When Ag6Ga in R-3 is calculated with r²SCAN, the DOS at the Fermi level is 0.28 per eV per atom.

We ran r²SCAN on Ca3Co8B6 in Fmmm and found that its magnetic moment per atom is 0.00 μ_B/atom.

We ran r2SCAN+rVV10 on Tl3LaY2S6 in C2/m and found that its number of electrons in occupied 4d states per Y atom is 1.7, its number of electrons in occupied 3p states per S atom is 4.7 and its mean energy of the filled sulfur 3p states measured from the valence band edge is -2.42 eV.

When K2RaIrO4 in I-4m2 is calculated with r²SCAN, the mean atomic spin moment of iridium including its induced spin density is 3 μ_B.